Simulation summary

formula; space group; case; functional; Mg insertion capacity [mAh/g]
rhombohedral TiSe2 (titanium diselenide); R-3c; element: Mg; r²SCAN+rVV10; 18